Calculated properties

HSE06 on r2SCAN geometries run on a-GaZnO (Ga:Zn = 2:1), O atom (bonded to 2 Ga and 1 Zn; to 2 Ga without the defect; 3.61 Å from the defect) at an O vacancy (charge 0; the missing O was bonded to 2 Ga and 1 Zn; nearest metals Ga at 1.5 Å, Ga at 1.6 Å, Zn at 3.3 Å, Ga at 3.3 Å and Ga at 3.5 Å) (remark: such values missed their lab check; a learned potential made the glass) finished: C_Q(¹⁷O) = 6.37 MHz
HSE06 run on monoclinic ZrO2 (space group No. 14), Pd replacing Zr (Pd_Zr), charge -3, spin 1/2, about C1 symmetry, nucleus: Pd with 4 O at 2.09 to 2.26 Å, part of the defect and with the most spin (remark: transition-metal guests' couplings missed their lab check; the orbital term is left out, and may be large) finished: Pd-105 hyperfine principal value with the smallest modulus = 93.4 MHz, principal ¹⁰⁵Pd hyperfine coupling of middle magnitude = 101 MHz, largest-magnitude principal value of the ¹⁰⁵Pd hyperfine tensor = 229 MHz, A_iso core-polarization term for ¹⁰⁵Pd = 27.4 MHz